Ag1 Co1 Y3 [P-1] / r²SCAN / Y 4d orbital occupancy per atom 2.1 / occupied Y 4d band centre relative to EF -1.54 eV / Co 3d orbital occupancy per atom 7.9 / occupied Co 3d band centre relative to EF -2.09 eV / Ag 4d orbital occupancy per atom 9.7 / occupied Ag 4d band centre relative to EF -5.17 eV